{"compound": "AgI", "space_group": "F-43m", "method": "DD-RSH-CAM with spin-orbit coupling", "calculated bandgap energy [eV]": 3.25, "measured": "band gap = 2.8 eV (zincblende)"}